DFT results

Calculations on the reaction O-H* + Si2H6 → O-SiH2(SiH3)* + H2 on a-HfO2 slab with 6.7 surface OH per nm² (in-plane cell area 1.19 nm², pressure of the gas 10 Pa) with transition-state theory on r2SCAN+rVV10 (remark: this method missed its lab check on sticking probabilities; one patch of a glass that a learned potential made) yield a log10 of the net rate per site in s⁻¹, ignoring competing reactions (150 °C) of -2.0, a log10 of the net rate per site in s⁻¹, ignoring competing reactions (250 °C) of -1.7, a log10 of the net rate per site in s⁻¹, ignoring competing reactions (350 °C) of -1.4 and a log10 of the net rate per site in s⁻¹, ignoring competing reactions (450 °C) of -1.2.
Calculations on the reaction Ru(acac)3 → Ru(acac)2* + acac* (Ru(acac)3 = tris(acetylacetonato)ruthenium) on bare Cu(111) (1.48 nm² cell, gas at 10 Pa) with transition-state theory on r2SCAN+rVV10 (remark: this method missed its lab check on sticking probabilities; a lower, reacted state exists; the product can fall back, so it assumes a further step that takes 1 s; the saddle may be that of another motion) yield a log10 of the net rate per site in s⁻¹, ignoring competing reactions (150 °C) of 3.9, a log10 of the net rate per site in s⁻¹, ignoring competing reactions (250 °C) of 0.7, a log10 of the net rate per site in s⁻¹, ignoring competing reactions (350 °C) of -1.7 and a log10 of the net rate per site in s⁻¹, ignoring competing reactions (450 °C) of -3.5.
Calculations on the reaction Ta(NMe2)5 → Ta(NMe2)4* + NMe2* (Ta(NMe2)5 = pentakis(dimethylamido)tantalum) at a full inhibitor layer of aniline (bound by aniline → C6H6N* + ½ H2; 2.7 per nm²) on bare W(110) slab (in-plane cell area 1.48 nm², pressure of the gas 10 Pa) with transition-state theory on optB88-vdW//r2SCAN+rVV10 (remark: not checked against measurements; a product has no bond to the surface, and might desorb; with estimated vibrations) yield a log10 of the net rate per site in s⁻¹, ignoring competing reactions (150 °C) of -25.1, a log10 of the net rate per site in s⁻¹, ignoring competing reactions (250 °C) of -21.5 and a log10 of the net rate per site in s⁻¹, ignoring competing reactions (350 °C) of -19.9.
Calculations on the reaction [C6H6N]* + Hf(MeCp)2Me2 → Me* + [C6H6N]Hf(MeCp)2Me* (Hf(MeCp)2Me2 = dimethylbis(methylcyclopentadienyl)hafnium) at a full inhibitor layer of aniline (bound by aniline → C6H6N* + ½ H2; 1.9 per nm²) on bare Ru(0001) slab (in-plane cell area 1.57 nm², pressure of the gas 10 Pa) with transition-state theory on optB88-vdW//r2SCAN+rVV10 (remark: not checked against measurements; an unconfirmed saddle; the product can fall back, so it assumes a further step that takes 1 s; with estimated vibrations) yield a log10 of the net rate per site in s⁻¹, ignoring competing reactions (150 °C) of 3.9, a log10 of the net rate per site in s⁻¹, ignoring competing reactions (250 °C) of 0.6 and a log10 of the net rate per site in s⁻¹, ignoring competing reactions (350 °C) of -1.9.
Calculations on the reaction [CH3O]* + Ru(chd)(CO)3 → [CH3O]Ru(chd)(CO)2* + CO (Ru(chd)(CO)3 = tricarbonyl(1,3-cyclohexadiene)ruthenium) at a full inhibitor layer of trimethoxy(propyl)silane (bound by Si(nPr)(OMe)3 → SiC5H13O2* + CH3O*; 1.7 per nm²), less one molecule per cell, on bare TiN(100) (1.78 nm² cell, gas at 10 Pa) with transition-state theory on optB88-vdW//r2SCAN+rVV10 (remark: not checked against measurements; a spectator ligand has slipped on or left its metal; with estimated vibrations) yield a log10 of the net rate per site in s⁻¹, ignoring competing reactions (150 °C) of -23.1, a log10 of the net rate per site in s⁻¹, ignoring competing reactions (250 °C) of -19.2 and a log10 of the net rate per site in s⁻¹, ignoring competing reactions (350 °C) of -16.6.
With transition-state theory on optB88-vdW//r2SCAN+rVV10, we obtain for the reaction O-H* + AlHMe2 → O-AlHMe* + CH4 (AlHMe2 = hydridodimethylaluminium) on a-SiO2 slab with 4.1 surface OH per nm² (in-plane cell area 1.45 nm², pressure of the gas 10 Pa) (remark: r2SCAN+rVV10 missed its lab check on sticking probabilities; one patch of a glass that a learned potential made; the slab has a lower form) a log10 of the net rate per site in s⁻¹, ignoring competing reactions (150 °C) of 4.5, a log10 of the net rate per site in s⁻¹, ignoring competing reactions (250 °C) of 4.5, a log10 of the net rate per site in s⁻¹, ignoring competing reactions (350 °C) of 4.4 and a log10 of the net rate per site in s⁻¹, ignoring competing reactions (450 °C) of 4.3.
Calculations on the reaction MoCl5 → MoCl4* + Cl* at a full inhibitor layer of CF3C2H4SH (bound by CF3C2H4SH → C3H4SF3* + ½ H2; 5.9 per nm²) on bare Mo(110) slab (in-plane cell area 1.54 nm², pressure of the gas 10 Pa) with transition-state theory on optB88-vdW//r2SCAN+rVV10 (remark: not checked against measurements; from a constrained structure, not a true saddle; the final products' energy is unknown; the top may be a constrained point on the way into the layer; with estimated vibrations) yield a log10 of the net rate per site in s⁻¹, ignoring competing reactions (250 °C) of -52.1, a log10 of the net rate per site in s⁻¹, ignoring competing reactions (400 °C) of -40.7 and a log10 of the net rate per site in s⁻¹, ignoring competing reactions (550 °C) of -33.4.